Computed values

model 2 of the SiO₂/Si(001) interface, Si atom (bonded to 2 O at 1.59 to 1.61 Å, 1 Cl at 2.10 Å and 1 Si at 2.38 Å; bonded to the added Cl; 0.6 Å into the Si from the interface) at a regular Si-Si bond with added H and Cl (charge 0; 1.0 Å into the Si from the interface) in a stack | PBEsol ΔSCF on HSE06 geometries (remark: atoms' shifts narrowly missed their lab check; one small model of the interface; the frozen core made Si's shifts 12% too large in test molecules) | ΔEB(Si 2p) referenced to the mean EB inside the Si without the defect: 2.44 eV | Si 2p initial-state shift with respect to the average binding energy in the interior of the silicon without the defect: 1.52 eV | final-state shift ΔEFS(Si 2p) from the mean line inside defect-free Si: 0.92 eV
diamond cubic Si, germanium-lithium pair (Ge_Si–Liᵢ), charge +1, atom: Si with 3 Si at 2.35 to 2.39 Å, 1 Ge at 2.44 Å and 1 Li at 2.76 Å, 2.4 Å from the defect | HSE06 ΔSCF on r²SCAN geometries (remark: such values missed their lab check; one k-point can split like atoms by about 0.3 eV; the frozen core may make Si's shifts 10 to 20% too large) | Si 2p core-level binding energy shift from the defect-free crystal: 0.45 eV
SiO₂ on (001)-oriented Si₀.₇₅Ge₀.₂₅ strained to match the silicon lattice, Si atom (bonded to 2 Si at 2.34 to 2.35 Å and 1 Ge at 2.39 Å; 0.0 Å from the defect's centre; 0.7 Å into the Si0.75Ge0.25 from the interface) at a Si dangling bond (backed by two Si and one Ge, a model of the Pb1 centre) (charge -1; 0.7 Å into the Si0.75Ge0.25 from the interface) in a stack | PBEsol ΔSCF on HSE06 geometries (remark: atoms' shifts narrowly missed their lab check; one small model of the interface; the alloy is an ordered stand-in; the frozen core made Si's shifts 12% too large in test molecules) | Si 2p XPS peak shift towards higher binding energy from the mean peak position inside defect-free Si₀.₇₅Ge₀.₂₅: -1.38 eV | silicon 2p chemical shift excluding final-state screening, referred to the average photoemission line inside the Si₀.₇₅Ge₀.₂₅ without the defect: -1.45 eV | Si 2p core-level shift due to final-state screening, measured from the interior average of the Si₀.₇₅Ge₀.₂₅ with the defect absent: 0.07 eV
SiO2 on the polar faces of 4H-SiC, Si atom (bonded to 1 O at 1.66 Å and 4 C at 1.87 to 2.01 Å; bonded to the added C; 0.3 Å into the 4H-SiC from the interface at the C face (000-1) of 4H-SiC) at interstitial C (charge -1; spin moment 1 μB; 2.2 Å into the 4H-SiC from the interface at the C face (000-1) of 4H-SiC) in a stack | PBEsol ΔSCF on HSE06 geometries (remark: atoms' shifts narrowly missed their lab check; one small model of the interface; the mean of any spin-split line; the frozen core made Si's shifts 12% too large in test molecules) | Si 2p core-level shift (CLS) referenced to the average binding energy inside the 4H-SiC with the defect absent: -0.27 eV